First-principles data

rev-vdW-DF2 gives the surface reaction BCl$_2$_ads → BCl_ads + Cl_ads on single-crystal Co(0001) (remark: the saddle has no imaginary mode on a rigid slab; the saddle is mainly another motion than the bond's breaking) a d$_{TS}$(Cl-B), breaking bond of 1.91 angstrom, a net QTAIM charge on the adsorbate in the transition state of -0.40 e and a ZPVE correction to the forward barrier height of -0.01 eV.

rev-vdW-DF2 gives the surface reaction BHCl$_2$_ads → BHCl_ads + Cl_ads on single-crystal Mo(111) (remark: a reactant or product has no intact minimum; further bonds break past the saddle) a d$_{TS}$(Cl-B), breaking bond of 2.42 angstrom, a magnitude of the TS imaginary frequency with the slab atoms held fixed of 187 1/cm, a net QTAIM charge on the adsorbate in the transition state of -1.01 e and a ZPVE correction to the forward barrier height of -0.02 eV.